First-principles data

When rhombohedral Cd3Hg2S3Se2 (space group R3m) (-0.5% biaxial strain in the (0001) plane) is calculated with Stillinger-Weber (force field), the energy relative to the unstrained structure is 0.480 meV atom⁻¹ and the average in-plane stress (tensile positive) is -0.588 GPa.
When orthorhombic TiW6 (space group Fmmm) (-1.2% biaxial strain in the (001) plane) is calculated with EAM (force field), the energy relative to the unstrained structure is 7.700 meV atom⁻¹ and the average in-plane stress (tensile positive) is -6.544 GPa.
When tetragonal GeSnTe2 (space group P4/mmm) (+3% biaxial strain in the (001) plane) is calculated with SCAN, the energy relative to the unstrained structure is 20.65 meV atom⁻¹ and the average in-plane stress (tensile positive) is 3.550 GPa.
When monoclinic AuNi (space group C2/m) (-2% biaxial strain in the (100) plane) is calculated with SevenNet-l3i5 (machine-learned potential), the energy relative to the unstrained structure is 9.966 meV atom⁻¹ and the average in-plane stress (tensile positive) is -5.652 GPa.